compound & space group & case & theory & theoretical band gap [eV] & experiment \\
\hline
CaBi2SnO6 & R3 & at a pressure of 6 GPa & GLLB-SC & 5.2 & - \\
RuRh & I41/amd & - & HSE12s+SOC & 0.0 & - \\
Hf4ZrCu & P4/mmm & - & vdW-DF2 & 0.0 & - \\
LuGaAl2O6 & R3m & - & HISS & 5.7 & - \\
VPtGa & F-43m & at the lattice parameters of NbPtGa & HSE06 & 1.2 & - \\
GaSb & - & (111)-plane biaxial strain: -1.2% & sX-LDA & 0.5 & unstrained GaSb (cubic, F-43m): band gap 0.7 eV (300 K) \\
Pt5Cu & P4/mmm & - & PBEsol+SOC & 0.0 & - \\
CsKLi2Te2 & P-3m1 & - & HSE06 & 3.3 & - \\
NiAgIn4 & P4/mmm & at 1.5 GPa & HSE06 & 0.0 & - \\
CsRbOsO2F4 & Cm & (001)-plane biaxial strain: +3% & B1WC & 3.0 & - \\
PrInSe2 & Amm2 & - & r2SCAN & 0.0 & - \\
BaAg2SiS2Te2 & C2 & - & r2SCAN & 1.1 & - \\